Q: What does rSCAN give for Li1 S1 Sb1 [P21/m, No. 11] (remark: doubtful: it includes the strain energy of another functional's geometry)?
A: The ΔEf is -0.85 eV per atom.

Task: estimate the WC result for Al5N2As3 [Cm] (remark: doubtful: it includes the strain energy of another functional's geometry).
Answer: ΔEf -0.72 eV per atom

Q: What does GGA-PBEsol give for Al2 Ga1 In1 P4 [Cm, No. 8] (-4.5% biaxial strain in the (001) plane) (remark: doubtful)?
A: The total (electronic + ionic) dielectric constant is 11.7.

Task: estimate the GGA-PBEsol result for Ir1 Mo2 Pd5 [Amm2, No. 38] (+3.38% shear strain between [100] and [001]).
Answer: lowest zone-center optical phonon frequency (negative if imaginary) 80.38 cm⁻¹